{"formula": "CuAu-ordered GaAlAs2", "sg": "P-4m2", "xc": "perturbation theory (r2SCAN)", "ion-clamped dielectric constant passed to AMSET": 9.7}
{"formula": "Ga4SnSb2Se", "sg": "I-42m", "xc": "perturbation theory (r2SCAN)", "ion-clamped dielectric constant passed to AMSET": 15.4}
{"formula": "tetragonal Ag2MgGeTe4", "sg": "I-4", "case": "temperature: 600, bands: hse06, carriers: electrons, doping: 19", "xc": "perturbation theory (r2SCAN)", "ion-clamped dielectric constant passed to AMSET": 9.9}
{"formula": "orthorhombic Rb2CrO4", "sg": "Pnma", "xc": "perturbation theory (r2SCAN)", "ion-clamped dielectric constant passed to AMSET": 2.7}
{"formula": "trigonal LaHfSbO6", "sg": "P312", "xc": "perturbation theory (r2SCAN)", "ion-clamped dielectric constant passed to AMSET": 3.8}
{"formula": "tetragonal BiGa2S4", "sg": "P4/nnc", "xc": "perturbation theory (r2SCAN)", "ion-clamped dielectric constant passed to AMSET": 6.6}
{"formula": "zinc-blende AlP", "xc": "perturbation theory (r2SCAN)", "ion-clamped dielectric constant passed to AMSET": 7.3}
{"formula": "Sn2SiS6", "sg": "C2/c", "xc": "perturbation theory (r2SCAN)", "ion-clamped dielectric constant passed to AMSET": 5.3}
{"formula": "tetragonal CuAlTe2", "sg": "I-42d", "case": "temperature: 600, bands: hse06, carriers: holes, doping: 19", "xc": "perturbation theory (r2SCAN)", "ion-clamped dielectric constant passed to AMSET": 8.6}
{"formula": "chalcopyrite ZnSnAs2", "xc": "perturbation theory (r2SCAN)", "ion-clamped dielectric constant passed to AMSET": 13.7}
{"formula": "orthorhombic Cu2SiSe2S", "sg": "Cmc21", "xc": "perturbation theory (r2SCAN)", "ion-clamped dielectric constant passed to AMSET": 9.0}
{"formula": "tetragonal AgGaSnSe4", "sg": "I-4", "xc": "perturbation theory (r2SCAN)", "ion-clamped dielectric constant passed to AMSET": 7.7}